| compound | method | net moment [μB/atom] | lab value |
|---|---|---|---|
| gamma-Ni | PBEsol | 0.6 | saturation moment per atom = 0.6 μB (fcc) |